Simulation summary

According to HSE06 hybrid DFT, TlCs3F4 (R3m, rhombohedral) ((0001)-plane biaxial strain: +2%, cell clamped out of plane) has an avg. NN distance rNN of 2.739 Å, a minimum first-shell coordination distance d_min of Tl of 2.432 Å and a longest center-to-vertex distance in the Tl coordination polyhedron of 2.432 Å.
According to DFT (PBEsol), LiNaKSb (R3m, rhombohedral) (same cell size and shape as KNaLiAs) has an avg. NN distance rNN of 2.967 Å and a mean bond length between the Sb site and its 6 nearest neighbours of 2.859 Å.